First-principles data

Re<sub>4</sub>As<sub>6</sub>Se<sub>3</sub> in R3m / r2SCAN / computed energy band gap: 0.00 eV